Relaxed structures from a DFT study of Mn on Zn's site in Zn2SnO4 (P4122)

They can include metastable forms and reference structures, such as a clean host or a free molecule. Learned potentials proposed many of the starting structures, and made any amorphous part.

A periodic cell (MnO64Sn16Zn31, charge -1, atomic moments summing to 4 μB), relaxed in r2SCAN with forces of up to 0.16 eV/Å left:
112
Lattice="6.133 6.133 -8.6148 6.133 -6.133 -8.6148 -6.133 6.133 -8.6148" pbc="T T T"
Zn 4.734 6.124 -23.696
O 6.074 4.571 -23.635
O 4.555 3.203 -21.621
O 4.569 6.074 -21.591
O 7.71 3.191 -21.451
Zn 6.126 4.736 -21.531
O 2.925 4.559 -19.467
Sn 7.562 3.064 -19.382
O 6.188 4.563 -19.434
O 2.927 1.576 -19.306
O 6.189 1.562 -19.326
O 9.058 1.574 -19.3
O 2.928 7.71 -19.301
Zn 4.571 4.577 -18.311
O 1.572 0.061 -17.28
O 7.699 0.054 -17.284
O 1.58 2.925 -17.312
O 7.706 2.925 -17.312
O 1.569 6.189 -17.284
O 1.576 9.061 -17.312
O 4.57 0.052 -17.18
O 10.694 0.052 -17.18
Sn 3.079 1.437 -17.243
Zn 6.134 1.369 -17.229
Sn 9.197 1.432 -17.231
O 4.567 2.932 -17.155
O 4.565 6.19 -17.176
Sn 3.066 7.569 -17.231
Zn 7.691 4.573 -16.152
Zn 1.559 4.574 -16.149
O -0.105 1.563 -15.158
O 3.243 1.573 -15.182
O 9.326 1.578 -15.162
O 3.209 7.708 -15.161
Zn 4.761 -0.001 -15.078
O 6.081 1.565 -15.133
Sn -1.452 3.074 -15.085
Sn 4.711 3.071 -15.083
Zn -1.375 6.135 -15.076
Zn 4.754 6.135 -15.077
O -0.057 7.697 -15.135
Sn -1.431 9.199 -15.077
O 3.208 -1.579 -14.987
O 6.076 -1.564 -15.018
O 9.338 -1.579 -14.992
O -0.061 4.564 -15.021
O 3.206 4.555 -14.989
O 6.078 4.575 -15.019
Mn 1.554 1.556 -13.989
Zn 7.69 1.561 -13.999
Zn 1.562 7.69 -14.007
O 4.567 -2.933 -13.006
O 4.56 -0.06 -12.975
O -1.578 3.206 -13.01
O 4.556 3.205 -13.008
O -1.568 6.079 -12.979
O 4.572 6.082 -12.977
Sn 3.074 -1.457 -12.912
Zn 6.135 -1.368 -12.923
Sn 9.2 -1.435 -12.922
O 7.702 -0.055 -12.867
Sn 3.074 4.712 -12.915
Zn -0.002 4.77 -12.921
Zn 6.134 4.764 -12.922
O 1.569 6.083 -12.867
O 7.708 -2.926 -12.839
O 1.567 -0.108 -12.834
O 1.574 3.249 -12.809
O 7.707 3.209 -12.839
Zn -1.556 1.56 -11.843
Zn 4.572 1.558 -11.842
Zn -1.558 7.692 -11.844
O -3.209 4.558 -10.852
Sn 7.565 -3.066 -10.768
O 2.93 -1.586 -10.842
O 6.192 -1.563 -10.826
Zn 1.377 -0.008 -10.756
Zn 7.512 0.002 -10.768
Sn 1.432 3.078 -10.752
Sn 7.565 3.066 -10.767
O 0.055 4.575 -10.82
O 2.93 4.566 -10.843
O 6.193 4.569 -10.826
Zn 1.377 6.136 -10.769
O 6.192 -4.569 -10.711
O 0.063 1.567 -10.714
O 2.924 1.58 -10.684
O 6.191 1.564 -10.713
Zn 4.577 -1.558 -9.695
Zn -1.562 4.571 -9.697
Zn 4.577 4.571 -9.695
O 1.568 0.057 -8.666
O 1.576 2.926 -8.689
Zn 6.127 -4.762 -8.621
O 4.567 0.056 -8.56
Zn 0 1.371 -8.615
Sn 3.068 1.434 -8.614
Zn 6.134 1.371 -8.616
O 4.548 -3.203 -8.54
O -1.573 2.926 -8.534
O 4.56 2.926 -8.532
Zn -4.571 4.575 -7.533
Zn 1.559 4.575 -7.533
O -0.055 1.564 -6.519
O 3.208 1.576 -6.545
Sn -1.429 3.064 -6.464
O 3.2 -1.567 -6.378
Zn 1.56 1.56 -5.388
Sn 3.066 -1.431 -4.306
O 1.568 -0.053 -4.252
Zn -1.559 1.56 -3.224
Zn 1.379 0 -2.153

A periodic cell (MnO64Sn16Zn31, atomic moments summing to 4.7 μB), relaxed in r2SCAN with forces of up to 0.15 eV/Å left:
112
Lattice="6.133 6.133 -8.6148 6.133 -6.133 -8.6148 -6.133 6.133 -8.6148" pbc="T T T"
Zn 4.732 6.124 -23.696
O 6.07 4.567 -23.636
O 4.554 3.2 -21.622
O 4.565 6.07 -21.588
Zn 6.125 4.737 -21.531
O 7.712 3.189 -21.448
O 2.926 4.557 -19.468
Sn 7.565 3.063 -19.381
O 6.19 4.561 -19.433
O 2.927 1.579 -19.305
O 6.192 1.564 -19.328
O 9.058 1.575 -19.298
O 2.929 7.712 -19.299
Zn 4.572 4.576 -18.309
O 1.573 0.064 -17.279
O 7.7 0.057 -17.283
O 1.582 2.927 -17.315
O 7.707 2.926 -17.314
O 1.571 6.192 -17.281
O 1.578 9.062 -17.313
O 4.57 0.055 -17.182
O 10.691 0.055 -17.182
Sn 3.079 1.438 -17.242
Zn 6.135 1.37 -17.23
Sn 9.196 1.435 -17.231
O 4.566 2.932 -17.153
O 4.563 6.193 -17.178
Sn 3.068 7.572 -17.23
Zn 7.69 4.574 -16.153
Zn 1.559 4.574 -16.149
O -0.109 1.563 -15.157
O 3.245 1.575 -15.184
O 9.323 1.579 -15.164
O 3.208 7.709 -15.162
Zn 4.761 0 -15.077
O 6.08 1.567 -15.131
Sn -1.455 3.073 -15.087
Sn 4.71 3.072 -15.082
Zn -1.377 6.134 -15.077
Zn 4.753 6.136 -15.077
O -0.059 7.698 -15.132
Sn -1.434 9.199 -15.076
O 3.207 -1.582 -14.986
O 6.074 -1.566 -15.02
O 9.336 -1.58 -14.991
O -0.064 4.563 -15.024
O 3.206 4.555 -14.988
O 6.075 4.575 -15.021
Mn 1.552 1.556 -13.992
Zn 7.689 1.559 -13.999
Zn 1.56 7.69 -14.005
O 4.566 -2.934 -13.008
O 4.56 -0.062 -12.972
O -1.582 3.206 -13.011
O 4.555 3.206 -13.009
O -1.57 6.075 -12.977
O 4.571 6.08 -12.975
Sn 3.074 -1.458 -12.911
Zn 6.134 -1.369 -12.922
Sn 9.199 -1.438 -12.922
O 7.703 -0.058 -12.868
Sn 3.073 4.709 -12.915
Zn 0 4.768 -12.922
Zn 6.135 4.763 -12.922
O 1.571 6.082 -12.87
O 7.71 -2.927 -12.838
O 1.568 -0.11 -12.836
O 1.575 3.249 -12.807
O 7.707 3.207 -12.837
Zn -1.554 1.559 -11.845
Zn 4.574 1.558 -11.843
Zn -1.556 7.689 -11.843
O -3.206 4.558 -10.853
Sn 7.566 -3.065 -10.769
O 2.931 -1.589 -10.843
O 6.195 -1.564 -10.824
Zn 1.379 -0.009 -10.756
Zn 7.513 0.002 -10.768
Sn 1.435 3.079 -10.752
Sn 7.568 3.068 -10.768
O 0.057 4.574 -10.819
O 2.932 4.565 -10.844
O 6.195 4.568 -10.823
Zn 1.378 6.136 -10.769
O 6.194 -4.567 -10.712
O 0.066 1.568 -10.715
O 2.926 1.582 -10.681
O 6.194 1.567 -10.715
Zn 4.577 -1.557 -9.695
Zn -1.559 4.573 -9.695
Zn 4.577 4.573 -9.694
O 1.57 0.06 -8.665
O 1.578 2.926 -8.691
Zn 6.126 -4.761 -8.621
O 4.565 0.059 -8.562
Zn 0 1.372 -8.615
Sn 3.069 1.436 -8.614
Zn 6.134 1.372 -8.616
O 4.545 -3.202 -8.54
O -1.574 2.927 -8.532
O 4.558 2.927 -8.53
Zn -4.573 4.577 -7.533
Zn 1.558 4.576 -7.535
O -0.058 1.566 -6.517
O 3.208 1.578 -6.545
Sn -1.431 3.065 -6.464
O 3.199 -1.569 -6.376
Zn 1.559 1.559 -5.388
Sn 3.064 -1.435 -4.306
O 1.57 -0.056 -4.254
Zn -1.559 1.559 -3.224
Zn 1.38 0 -2.152

A periodic cell (MnO64Sn16Zn31, charge +2, atomic moments summing to 2.9 μB), relaxed in r2SCAN with forces of up to 0.24 eV/Å left:
112
Lattice="6.133 6.133 -8.6148 6.133 -6.133 -8.6148 -6.133 6.133 -8.6148" pbc="T T T"
Zn 4.719 6.088 -23.696
O 6.068 4.563 -23.634
O 4.555 3.201 -21.621
O 4.575 6.063 -21.599
O 7.704 3.237 -21.46
Zn 6.101 4.706 -21.537
Zn 4.563 7.678 -20.459
O 2.926 4.551 -19.465
O 6.2 4.576 -19.454
Sn 7.57 3.064 -19.383
O 2.926 1.576 -19.294
O 6.192 1.568 -19.313
O 9.074 1.594 -19.292
O 2.928 7.709 -19.305
Zn 4.562 4.583 -18.31
O 1.537 0.071 -17.253
O 7.698 0.064 -17.271
O 1.544 2.914 -17.298
O 7.723 2.932 -17.31
O 1.57 6.191 -17.289
O 1.578 9.055 -17.316
O 10.713 0.068 -17.156
Sn 3.03 1.437 -17.241
Zn 6.12 1.377 -17.228
Sn 9.198 1.437 -17.22
O 4.574 6.192 -17.184
Sn 3.069 7.567 -17.237
O 4.53 0.072 -17.128
O 4.505 2.909 -17.093
Zn 1.563 4.593 -16.158
Zn 1.55 10.687 -16.155
O 3.21 7.713 -15.164
Zn 4.808 -0.041 -15.077
O 3.006 1.62 -15.052
O 6.031 1.568 -15.117
O 9.394 1.565 -15.141
Sn -1.441 3.094 -15.051
Sn 4.708 3.103 -15.053
Zn -1.387 6.139 -15.08
Zn 4.771 6.149 -15.086
O -0.058 7.689 -15.131
Sn -1.436 9.185 -15.078
O 3.218 -1.574 -15.007
O 9.345 -1.579 -14.996
O -0.043 4.553 -14.999
O 3.209 4.565 -14.99
O 6.084 4.579 -15.019
O 0.061 1.54 -14.938
Mn 1.557 1.575 -13.975
Zn 7.688 1.561 -13.984
Zn 1.561 7.693 -14.018
O 1.562 0.005 -13.08
O 4.561 -2.929 -13.016
O 4.542 -0.048 -13
O -1.562 3.211 -12.997
O 4.549 3.211 -13.004
O -1.582 6.089 -12.977
O 4.578 6.09 -12.982
Sn 3.09 -1.458 -12.948
Zn 6.136 -1.38 -12.92
Sn 9.196 -1.439 -12.925
O 7.698 -0.06 -12.875
O 1.625 3.136 -12.911
Sn 3.088 4.727 -12.928
Zn -0.027 4.821 -12.913
Zn 6.14 4.771 -12.916
O 1.568 6.071 -12.862
O 7.711 -2.925 -12.835
O 7.714 3.206 -12.839
Zn 4.581 1.559 -11.837
Zn -1.564 7.698 -11.841
O 2.899 -1.528 -10.886
O 2.917 4.537 -10.874
Sn 7.567 -3.063 -10.769
O 6.184 -1.57 -10.827
Zn 7.507 0.005 -10.771
O 0.086 1.539 -10.758
Sn 1.436 3.055 -10.764
Sn 7.564 3.064 -10.766
O -3.206 4.564 -10.847
O 0.067 4.554 -10.849
O 6.196 4.574 -10.822
Zn 1.383 6.13 -10.753
O 6.203 -4.571 -10.743
Zn 1.379 -0.026 -10.687
O 2.908 1.551 -10.7
O 6.188 1.565 -10.715
Zn 4.581 -1.552 -9.695
Zn -1.564 4.575 -9.692
Zn 4.585 4.563 -9.694
Zn 6.112 -4.762 -8.711
O 1.579 2.922 -8.709
O 4.561 0.047 -8.561
O 1.568 0.064 -8.647
Zn 0.001 1.384 -8.612
Sn 3.074 1.435 -8.613
Zn 6.134 1.368 -8.616
O 4.61 -3.237 -8.494
O -1.563 2.926 -8.544
O 4.553 2.927 -8.537
Zn 1.565 -1.55 -7.527
Zn 1.571 4.557 -7.537
O -0.049 1.566 -6.52
O 3.207 1.576 -6.548
Sn -1.422 3.056 -6.475
O 3.209 -1.576 -6.375
O -0.042 4.551 -6.405
Zn 1.563 1.561 -5.387
Sn 3.063 -1.431 -4.303
O 1.571 -0.057 -4.258
Zn -1.547 1.567 -3.242
Zn 1.391 -0.005 -2.17

A periodic cell (MnO64Sn16Zn31, charge +5), relaxed in r2SCAN with forces of up to 0.36 eV/Å left:
112
Lattice="6.133 6.133 -8.6148 6.133 -6.133 -8.6148 -6.133 6.133 -8.6148" pbc="T T T"
Zn 4.659 6.065 -23.713
O 6.077 4.6 -23.607
O 4.556 3.214 -21.618
O 4.6 6.074 -21.618
O 7.695 3.277 -21.459
Zn 6.066 4.657 -21.516
Zn 4.56 7.684 -20.457
O 2.933 4.559 -19.462
O 6.203 4.591 -19.459
Sn 7.56 3.062 -19.372
O 2.921 1.578 -19.338
O 6.188 1.565 -19.317
O 9.066 1.588 -19.31
O 2.931 7.713 -19.302
Zn 4.562 4.589 -18.305
O 7.702 0.048 -17.293
O 1.534 0.081 -17.25
Sn 3.043 1.428 -17.312
O 1.553 2.899 -17.307
O 7.726 2.928 -17.304
O 1.567 6.195 -17.288
O 1.58 9.06 -17.312
O 10.725 0.065 -17.154
Zn 6.132 1.36 -17.229
Sn 9.197 1.423 -17.238
O 4.574 6.186 -17.164
Zn 0.011 7.516 -17.23
Sn 3.067 7.569 -17.233
O 4.527 0.068 -17.119
O 4.487 2.896 -17.075
Zn 1.546 4.588 -16.18
Zn 1.552 10.687 -16.153
O 3.216 7.709 -15.154
Zn 4.809 -0.055 -15.082
O 6.018 1.561 -15.117
O 9.407 1.56 -15.147
Sn -1.499 3.131 -15.076
Sn 4.759 3.133 -15.063
Zn -1.387 6.164 -15.069
Zn 4.769 6.165 -15.085
O -0.048 7.701 -15.129
Sn -1.423 9.199 -15.077
O 3.209 -1.559 -14.979
O 6.086 -1.576 -15.008
O 9.346 -1.577 -14.992
O 2.893 1.585 -14.989
O -0.05 4.536 -14.995
O 3.192 4.521 -14.984
O 6.101 4.612 -15.001
O 0.165 1.572 -14.932
Mn 1.54 1.554 -13.994
Zn 7.685 1.571 -13.979
Zn 1.565 7.692 -14.022
O 1.57 0.169 -13.07
O 4.59 -2.945 -13.013
O 4.53 -0.044 -13
O 1.582 2.901 -13.006
O -1.56 3.209 -13.017
O 4.521 3.197 -13.016
O -1.577 6.092 -12.985
O 4.606 6.102 -12.994
Sn 3.137 -1.508 -12.921
Zn 6.159 -1.381 -12.926
Sn 9.196 -1.425 -12.921
O 7.701 -0.045 -12.872
Sn -3.074 4.714 -12.906
Zn -0.059 4.812 -12.918
Sn 3.129 4.757 -12.937
Zn 6.165 4.778 -12.911
O 1.559 6.019 -12.885
O 7.708 -2.906 -12.848
O 7.711 3.219 -12.843
Zn -1.552 7.704 -11.856
Zn 4.584 1.558 -11.819
O 2.896 -1.513 -10.878
O 0.071 4.527 -10.882
O 2.899 4.485 -10.92
Sn 7.564 -3.051 -10.784
O 6.183 -1.555 -10.837
Zn 7.517 0.014 -10.769
Sn 7.564 3.065 -10.766
O -3.21 4.573 -10.842
O 6.186 4.576 -10.836
Zn 1.366 6.129 -10.77
O 6.21 -4.572 -10.746
O 0.084 1.53 -10.744
O 2.899 1.549 -10.69
O 6.188 1.566 -10.706
Sn 1.427 3.043 -10.688
Zn 1.385 -0.029 -10.643
Zn 4.6 -1.539 -9.684
Zn -1.569 4.562 -9.696
Zn 4.595 4.554 -9.689
Zn 6.106 -4.753 -8.742
O 1.576 2.916 -8.662
O 1.565 0.07 -8.636
Zn -0.004 1.378 -8.594
Sn 3.079 1.43 -8.598
O 4.62 -3.246 -8.501
O 4.574 0.051 -8.542
O -1.558 2.922 -8.544
O 4.556 2.925 -8.533
Zn 1.567 -1.547 -7.533
Zn 1.567 4.574 -7.519
O -0.045 1.563 -6.523
O 3.222 1.574 -6.534
Sn -1.419 3.058 -6.478
O 3.191 -1.546 -6.37
Zn 1.566 1.572 -5.39
O 1.568 -0.042 -4.254
Zn -1.539 1.567 -3.23
Zn 1.385 -0.006 -2.178

A periodic cell (MnO64Sn16Zn31, charge +5, atomic moments summing to 3.7 μB), relaxed in r2SCAN with forces of up to 0.25 eV/Å left:
112
Lattice="6.133 6.133 -8.6148 6.133 -6.133 -8.6148 -6.133 6.133 -8.6148" pbc="T T T"
Zn 4.674 6.082 -23.703
O 6.069 4.59 -23.607
O 4.56 3.201 -21.622
O 4.588 6.063 -21.609
O 7.695 3.28 -21.466
Zn 6.079 4.673 -21.52
Zn 4.564 7.678 -20.459
O 2.926 4.566 -19.46
O 6.202 4.584 -19.467
Sn 7.575 3.059 -19.379
O 2.925 1.572 -19.312
O 6.197 1.561 -19.321
O 9.073 1.582 -19.309
O 2.919 7.701 -19.299
Zn 4.564 4.574 -18.309
O 1.528 0.062 -17.269
O 7.7 0.058 -17.289
Sn 3.028 1.426 -17.271
O 1.54 2.906 -17.31
O 7.722 2.935 -17.307
O 1.551 6.195 -17.294
O 1.567 9.045 -17.306
Zn 6.124 1.375 -17.234
Sn 9.196 1.439 -17.233
O 4.581 6.181 -17.166
Zn 0.003 7.548 -17.23
Sn 3.075 7.56 -17.229
O 4.53 0.068 -17.118
O 10.716 0.065 -17.148
O 4.498 2.898 -17.088
Zn 1.544 4.576 -16.168
Zn 1.549 10.697 -16.145
O 3.21 7.701 -15.154
Zn 4.809 -0.044 -15.078
O 6.03 1.564 -15.122
O 9.405 1.561 -15.142
Sn -1.46 3.11 -15.063
Sn 4.725 3.111 -15.057
Zn -1.406 6.149 -15.068
Zn 4.759 6.156 -15.087
O -0.051 7.688 -15.146
Sn -1.44 9.2 -15.075
O 3.211 -1.564 -14.99
O 6.094 -1.577 -14.997
O 9.338 -1.572 -14.99
O 2.963 1.614 -15.041
O 3.197 4.546 -14.996
O -0.048 4.557 -14.989
O 6.089 4.6 -15.004
O 0.132 1.581 -14.933
Mn 1.563 1.566 -14.002
Zn 7.683 1.558 -13.992
Zn 1.563 7.687 -14.013
O 1.583 0.141 -13.06
O 4.573 -2.928 -13.005
O 4.553 -0.043 -13
O 1.614 2.958 -12.955
O -1.565 3.215 -13.005
O 4.545 3.201 -13.01
O -1.582 6.103 -12.995
O 4.599 6.088 -13.001
Sn 3.113 -1.456 -12.932
Zn 6.143 -1.402 -12.922
Sn 9.198 -1.444 -12.919
O 7.689 -0.054 -12.858
Sn 3.111 4.723 -12.948
Zn -0.051 4.816 -12.918
Zn 6.155 4.758 -12.916
O 1.565 6.029 -12.877
O 7.71 -2.916 -12.84
O 7.704 3.208 -12.848
Zn 4.577 1.556 -11.828
Zn -1.56 7.702 -11.838
O 2.898 -1.515 -10.88
O 0.073 4.534 -10.881
O 2.901 4.496 -10.915
O 6.204 -4.573 -10.751
Sn 7.572 -3.065 -10.78
O 6.188 -1.553 -10.84
Zn 7.538 0.001 -10.766
Sn 7.572 3.073 -10.772
O -3.203 4.564 -10.843
O 6.186 4.574 -10.84
Zn 1.389 6.121 -10.763
Zn 1.38 -0.029 -10.652
O 0.066 1.526 -10.721
O 2.909 1.542 -10.684
O 6.192 1.555 -10.691
Sn 1.428 3.028 -10.731
Zn 4.591 -1.546 -9.688
Zn -1.556 4.577 -9.694
Zn 4.579 4.567 -9.701
Zn 6.105 -4.76 -8.736
O 1.571 2.928 -8.686
O 1.565 0.073 -8.627
Zn 0.001 1.399 -8.598
Sn 3.071 1.451 -8.603
O 4.615 -3.236 -8.496
O 4.585 0.066 -8.548
O -1.565 2.922 -8.54
O 4.568 2.932 -8.536
Zn 1.563 -1.551 -7.524
Zn 1.566 4.574 -7.529
O -0.053 1.569 -6.526
O 3.218 1.581 -6.546
Sn -1.43 3.061 -6.467
O 3.21 -1.548 -6.378
Zn 1.563 1.565 -5.388
Sn 3.058 -1.423 -4.296
O 1.567 -0.05 -4.252
Zn -1.54 1.559 -3.242
Zn 1.396 -0.002 -2.173

A periodic cell (MnO64Sn16Zn31, charge +2, net moment 3 μB), relaxed in HSE06 with forces of up to 0.13 eV/Å left:
112
Lattice="6.133 6.133 -8.6148 6.133 -6.133 -8.6148 -6.133 6.133 -8.6148" pbc="T T T"
O 6.034 4.581 -23.636
Zn 4.722 6.123 -23.645
O 4.537 3.2 -21.622
O 4.558 6.067 -21.585
Zn 6.129 4.739 -21.519
O 7.711 3.201 -21.436
Zn 4.579 7.68 -20.429
O 2.924 4.53 -19.463
Sn 7.572 3.074 -19.379
O 6.209 4.562 -19.426
O 2.881 1.569 -19.269
O 6.205 1.572 -19.301
O 9.069 1.584 -19.276
O 2.923 7.719 -19.285
Zn 4.59 4.603 -18.303
O 7.75 0.053 -17.273
O 1.419 2.833 -17.294
O 7.769 2.94 -17.316
O 1.569 6.201 -17.285
O 1.584 9.087 -17.325
O 4.514 0.053 -17.189
O 1.392 0.203 -17.223
O 10.872 0.203 -17.239
Zn 6.132 1.347 -17.231
Sn 3.072 1.441 -17.225
Sn 9.193 1.441 -17.237
O 4.554 6.211 -17.178
Sn 3.063 7.58 -17.224
O 4.495 2.94 -17.147
Zn 1.541 4.63 -16.113
Zn 1.523 10.679 -16.114
O -0.033 1.57 -15.313
O 3.195 1.583 -15.186
O 6.059 1.572 -15.161
O 9.383 1.568 -15.193
O 3.196 7.718 -15.167
Zn 4.743 -0.005 -15.07
Sn -1.45 3.081 -15.058
Sn 4.692 3.073 -15.084
Zn -1.386 6.149 -15.072
Zn 4.747 6.14 -15.08
O -0.073 7.714 -15.13
Sn -1.448 9.198 -15.073
O 3.186 -1.581 -14.986
O 9.343 -1.563 -14.988
O 3.191 4.542 -14.99
O -0.084 4.55 -15.02
O 6.054 4.562 -15.037
Zn 1.602 1.551 -13.984
Zn 7.675 1.55 -14.004
Zn 1.553 7.688 -13.998
O 4.547 -2.936 -13.009
O 4.552 -0.074 -12.978
O -1.575 3.18 -13.023
O 4.553 3.201 -13.027
O -1.578 6.057 -12.971
O 4.569 6.063 -12.963
Sn 3.057 -1.443 -12.92
Zn 6.127 -1.376 -12.939
Sn 9.198 -1.446 -12.921
O 1.562 -0.07 -12.884
O 7.709 -0.077 -12.877
Sn 3.073 4.69 -12.927
Zn 6.134 4.739 -12.943
Zn 0.004 4.757 -12.909
O 1.579 6.059 -12.869
O 7.706 -2.953 -12.825
O 1.583 3.197 -12.838
O 7.727 3.2 -12.84
Zn 4.529 7.684 -11.864
Zn 4.577 1.555 -11.85
Zn -1.544 7.683 -11.844
O 2.94 -1.59 -10.858
O -3.213 4.57 -10.86
O 2.946 4.553 -10.862
Sn 7.581 -3.052 -10.789
O 6.215 -1.583 -10.828
Zn 1.384 0.007 -10.767
Zn 7.516 0.016 -10.775
Sn 1.447 3.062 -10.768
Sn 7.579 3.064 -10.774
O 0.083 4.561 -10.819
O 6.23 4.581 -10.826
Zn 1.388 6.128 -10.777
O 0.077 1.575 -10.717
O 2.935 1.585 -10.68
O 6.204 1.581 -10.717
O 6.164 -4.563 -10.534
Zn 4.59 -1.503 -9.734
Zn -1.545 4.549 -9.704
Zn 4.608 4.546 -9.733
O 1.576 0.078 -8.67
O 1.588 2.93 -8.709
Mn 6.132 -4.657 -8.616
O 4.712 -3.3 -8.553
O 4.561 0.068 -8.563
Zn -0.001 1.388 -8.616
Sn 3.068 1.447 -8.623
Zn 6.132 1.393 -8.616
O -1.589 2.93 -8.524
O 4.548 2.954 -8.523
Zn 1.541 -1.53 -7.545
Zn 1.543 4.549 -7.529
O 3.208 1.585 -6.562
O -0.079 1.575 -6.516
Sn -1.449 3.062 -6.465
O 3.207 -1.603 -6.385
O -0.086 4.561 -6.413
Zn 1.552 1.547 -5.418
Sn 3.067 -1.446 -4.314
O 1.573 -0.066 -4.263
Zn 1.409 -0.009 -2.203

A periodic cell (MnO64Sn16Zn31, charge +1, net moment 2 μB), relaxed in HSE06 with forces of up to 0.14 eV/Å left:
112
Lattice="6.133 6.133 -8.6148 6.133 -6.133 -8.6148 -6.133 6.133 -8.6148" pbc="T T T"
Zn 4.74 6.127 -23.689
O 6.044 4.57 -23.641
O 4.537 3.2 -21.628
O 4.559 6.065 -21.597
Zn 6.131 4.746 -21.533
O 7.712 3.203 -21.44
Zn 4.579 7.68 -20.446
O 2.928 4.537 -19.469
Sn 7.571 3.069 -19.381
O 6.208 4.562 -19.432
O 2.9 1.577 -19.278
O 6.201 1.574 -19.316
O 9.061 1.583 -19.289
O 2.927 7.718 -19.287
Zn 4.586 4.593 -18.304
O 7.731 0.062 -17.277
O 1.48 2.866 -17.3
O 7.75 2.935 -17.319
O 1.572 6.202 -17.282
O 1.586 9.08 -17.323
O 4.533 0.062 -17.185
O 1.455 0.168 -17.235
O 10.809 0.167 -17.227
Sn 3.065 1.438 -17.222
Zn 6.132 1.365 -17.231
Sn 9.199 1.438 -17.24
O 4.556 6.21 -17.178
Sn 3.064 7.578 -17.226
O 4.514 2.935 -17.143
Zn 1.546 4.594 -16.139
Zn 1.532 10.719 -16.148
O -0.041 1.575 -15.268
O 3.203 1.583 -15.173
O 9.364 1.576 -15.183
O 3.199 7.717 -15.167
Zn 4.745 -0.001 -15.072
O 6.063 1.574 -15.147
Sn -1.448 3.074 -15.069
Sn 4.692 3.069 -15.082
Zn -1.388 6.139 -15.075
Zn 4.745 6.138 -15.077
O -0.075 7.708 -15.13
Sn -1.444 9.197 -15.077
O 3.191 -1.584 -14.987
O 9.34 -1.573 -14.989
O 3.196 4.543 -14.986
O -0.081 4.552 -15.026
O 6.055 4.562 -15.031
Zn 1.573 1.552 -14.004
Zn 7.686 1.551 -14.005
Zn 1.553 7.688 -13.999
O 4.546 -2.937 -13.009
O 4.556 -0.075 -12.975
O -1.579 3.187 -13.023
O 4.551 3.204 -13.022
O -1.578 6.057 -12.972
O 4.565 6.063 -12.964
Sn 3.061 -1.441 -12.925
Zn 6.129 -1.381 -12.928
Sn 9.198 -1.443 -12.923
O 1.566 -0.07 -12.884
O 7.708 -0.076 -12.876
Sn 3.069 4.692 -12.923
Zn 6.133 4.746 -12.929
Zn 0.002 4.752 -12.919
O 1.574 6.058 -12.873
O 7.709 -2.946 -12.825
O 1.584 3.197 -12.838
O 7.726 3.2 -12.834
Zn 4.578 1.555 -11.848
Zn -1.555 7.684 -11.843
Zn 4.558 7.685 -11.843
O 2.935 -1.59 -10.862
O 2.94 4.55 -10.861
O -3.209 4.56 -10.858
Sn 7.579 -3.058 -10.779
O 6.211 -1.581 -10.822
Zn 1.385 0.005 -10.77
Zn 7.518 0.006 -10.772
Sn 1.445 3.064 -10.771
Sn 7.575 3.064 -10.771
O 0.079 4.56 -10.822
O 6.22 4.57 -10.821
Zn 1.385 6.132 -10.776
O 0.075 1.575 -10.72
O 2.932 1.585 -10.681
O 6.206 1.575 -10.718
O 6.172 -4.558 -10.58
Zn 4.584 -1.539 -9.708
Zn -1.547 4.561 -9.697
Zn 4.599 4.585 -9.7
O 1.574 0.077 -8.669
O 1.586 2.931 -8.711
Mn 6.132 -4.648 -8.616
O 4.559 0.069 -8.566
Zn -0.001 1.387 -8.616
Sn 3.067 1.445 -8.623
Zn 6.132 1.386 -8.616
O 4.651 -3.266 -8.548
O -1.588 2.93 -8.521
O 4.545 2.947 -8.524
Zn 1.544 -1.541 -7.544
Zn 1.545 4.562 -7.536
O 3.205 1.585 -6.561
O -0.077 1.575 -6.513
Sn -1.447 3.065 -6.461
O 3.203 -1.597 -6.378
O -0.081 4.561 -6.411
Zn 1.552 1.547 -5.402
Sn 3.066 -1.443 -4.309
O 1.571 -0.068 -4.251
Zn 1.391 -0.007 -2.159
